Calculations on La₂RuB₁₀ (Pbam) with r²SCAN yield a ρλ along the worst axis of 58.6 ×10⁻¹⁶ Ω m².

Calculations on La2Pd2Au (Cmmm) with r²SCAN yield a ρλ along the worst axis of 15.3 ×10⁻¹⁶ Ω m².

Calculations on Y4ScMg (P4/mmm) with r²SCAN yield a ρλ along the worst axis of 53.6 ×10⁻¹⁶ Ω m² and a current spin polarization of -22 %.

With r²SCAN, we obtain for Pd₃Pt₂In₂ (C2/m) a ρλ along the worst axis of 16.6 ×10⁻¹⁶ Ω m².

Calculations on γ-ZrH with r²SCAN yield a ρλ along the worst axis of 20.5 ×10⁻¹⁶ Ω m².

Calculations on Zr₄C₃N (R3̄m) with r²SCAN yield a ρλ along the worst axis of 39.8 ×10⁻¹⁶ Ω m².

Calculations on Cr₄GeC₂S (P6̄m2) with r²SCAN yield a ρλ along the worst axis of 98.0 ×10⁻¹⁶ Ω m².

With r²SCAN, we obtain for Ni₂AlP (P2₁/c) a ρλ along the worst axis of 20.5 ×10⁻¹⁶ Ω m².

Calculations on CaAg₅Sn₂ (Immm) with r²SCAN yield a ρλ along the worst axis of 16.8 ×10⁻¹⁶ Ω m².

With r²SCAN, we obtain for LaCo5Ga7 (Imm2) a ρλ along the worst axis of 24.2 ×10⁻¹⁶ Ω m² and a current spin polarization of 65 %.

Calculations on Cu3Ta14S24 (P1) with r²SCAN yield a ρλ along the worst axis of 88.2 ×10⁻¹⁶ Ω m².

With r²SCAN, we obtain for CoIr (Pmma) a ρλ along the worst axis of 18.4 ×10⁻¹⁶ Ω m².